Computed values

compound	system	functional	remark	initial-state contribution to the Zn 1s binding energy shift from the average over Zn atoms in the defect-free film [eV]	Zn 1s binding energy shift in the initial-state approximation, relative to the same atom without the defect [eV]
InGaZnO4 in the amorphous state	Zn atom (with a share of the trapped electrons; neighbours O at 1.96, 2.02 and 2.05 Å; nearest metal Ga at 2.34 Å; 2.4 Å from the defect) at interstitial H (charge -1; as a hydroxyl; nearest metals Zn at 2.4 Å, Zn at 2.5 Å, Zn at 2.6 Å, In at 2.6 Å and Ga at 2.8 Å)	r²SCAN	not checked against measurements; a learned potential made the glass; it may ionize in a larger cell; metals trap two of the electrons, and in HSE06 such forms are almost never as stable as charge +1; without the cell's charged background, about 0.2 eV higher per unit of positive charge; with the core hole its sign may differ	0.42	-0.38
amorphous In-Ga-Zn oxide (In:Ga:Zn = 1:1:2)	Zn atom (bonded to 4 O; 3.86 Å from the defect) at an O vacancy (charge 0; the missing O was bonded to 1 In and 2 Ga; nearest metals Ga at 1.5 Å, Ga at 1.6 Å, In at 2.3 Å, Zn at 3.1 Å and Ga at 3.4 Å)	r²SCAN	not checked against measurements; a learned potential made the glass; with the core hole its sign may differ	0.04	0.01
a-In–Ga–Zn–O with cation ratio In:Ga:Zn = 1:1:4	Zn atom (bonded to 4 O; 2.90 Å from the defect) at an O vacancy holding one H (charge -1; as H on metal; the missing O was bonded to 4 Zn; nearest metals Zn at 1.1 Å, Zn at 1.6 Å, Zn at 2.2 Å, Zn at 3.2 Å and Zn at 3.3 Å)	r²SCAN	not checked against measurements; a learned potential made the glass; metals trap two of the electrons, and in HSE06 such forms are almost never as stable as charge +1; includes a lasting rearrangement of the glass; without the cell's charged background, about 0.2 eV higher per unit of positive charge; with the core hole its sign may differ	0.10	-0.17